DFT results

With DFT-PBEsol, we obtain for marcasite-type nickel diarsenide a density of states within about 0.2 eV of the Fermi level of 0.408 states/eV per atom.